Computed values

We ran TPSS on Hf<sub>4</sub>VCN<sub>4</sub> [R3m, No. 160] (on the lattice of Hf4ZrCN4) and found that its net magnetization is 0.18 μB/atom.
We ran DFT-LDA on PtReSe4 [P3m1] (at 3 GPa) and found that its net magnetization is 0.14 μB/atom.
We ran PBE+U on EuPt<sub>2</sub>S<sub>3</sub> [P4<sub>1</sub>2<sub>1</sub>2, No. 92] and found that its net magnetization is 1.17 μB/atom.
We ran r2SCAN meta-GGA on Sb2Co2Al2O9 [Pbam] and found that its net magnetization is 0.00 μB/atom.